Calculated properties

1. Cd3Zn2S3TeSe in #1: Stillinger-Weber (force field) shear sound speed (polycrystalline) 2.522 km/s, θD from elastic constants 286.8 K
2. Zr2TaSi9C12 in #157: SevenNet-l3i5 (machine-learned potential) shear sound speed (polycrystalline) 4.154 km/s, θD from elastic constants 608.2 K
3. MgZnSc3AlO8 in R3m: rigid-ion Morse (force field) shear sound speed (polycrystalline) 4.362 km/s, θD from elastic constants 646.5 K
4. KNa3Ag8S6 in #8: PET-OMAD-S (machine-learned potential) shear sound speed (polycrystalline) 1.624 km/s, θD from elastic constants 199.2 K
5. Be6TeS5 in #8: PET-MAD-S 1.6 (machine-learned potential) shear sound speed (polycrystalline) 4.487 km/s, θD from elastic constants 592.1 K
6. HfZr3O4S2Te2 in #1: MACE-MPA-0 (machine-learned potential) shear sound speed (polycrystalline) 2.240 km/s, θD from elastic constants 293.1 K
7. Zr4O4TeS3 in #146: MACE-MPA-0 (machine-learned potential) shear sound speed (polycrystalline) 2.696 km/s, θD from elastic constants 356.0 K
8. Th4O4Se3S in I4mm: SevenNet-0 (machine-learned potential) shear sound speed (polycrystalline) 2.225 km/s, θD from elastic constants 277.8 K
9. IrSbS in Pmn21: LDA shear sound speed (polycrystalline) 2.869 km/s, θD from elastic constants 357.7 K
10. Ga4AsN3 in P-43m: PBEsol shear sound speed (polycrystalline) 3.493 km/s, θD from elastic constants 482.5 K
11. SnGe2SiO8 in Pm: PBE shear sound speed (polycrystalline) 4.566 km/s, θD from elastic constants 701.9 K
12. MgSiO3 in C2/m: PBEsol shear sound speed (polycrystalline) 5.048 km/s, θD from elastic constants 773.1 K; vs measured: MgSiO3 (enstatite, Pbca): Debye temperature = 734 K (298 K, from elastic constants); MgSiO3 (perovskite, Pnma): transverse speed of sound = 6.69 km/s (298 K, isotropic average)
13. Pb4Hf3ZrS12 in Pm: PET-OMAD-S+D3(BJ) (machine-learned potential) shear sound speed (polycrystalline) 1.958 km/s, θD from elastic constants 232.4 K
14. YAlSc4N6 in #8: PET-OMat-S (machine-learned potential) shear sound speed (polycrystalline) 5.215 km/s, θD from elastic constants 759.5 K
15. HfNbTa4Si12 in I222: SevenNet-l3i5 (machine-learned potential) shear sound speed (polycrystalline) 3.219 km/s, θD from elastic constants 434.7 K
16. Al4P3As in #38: GFN1-xTB (tight binding) shear sound speed (polycrystalline) 3.653 km/s, θD from elastic constants 436.4 K